Calculated properties

Sc3RhPd2Sn3 in P-62m
functional: r2SCAN meta-GGA
shear modulus: 56.0 GPa
Young's modulus: 145 GPa
Poisson ratio: 0.30
density: 7.79 g/cm³
hydrostatic bulk modulus: 117 GPa
universal anisotropy index: 0.27

Y2Mo2Ge2C in No. 12
functional: r2SCAN meta-GGA
shear modulus: 73.1 GPa
Young's modulus: 186 GPa
Poisson ratio: 0.27
density: 6.91 g/cm³
hydrostatic bulk modulus: 136 GPa
universal anisotropy index: 0.60

Ca3SiP4 in Pnma
functional: r2SCAN meta-GGA
shear modulus: 31.5 GPa
Young's modulus: 79.2 GPa
Poisson ratio: 0.26
density: 2.59 g/cm³
hydrostatic bulk modulus: 53.4 GPa
universal anisotropy index: 0.44

Ca3SnS4 in P4/mmm
functional: r2SCAN meta-GGA
shear modulus: 37.7 GPa
Young's modulus: 93.7 GPa
Poisson ratio: 0.24
density: 3.23 g/cm³
hydrostatic bulk modulus: 60.5 GPa
universal anisotropy index: 0.63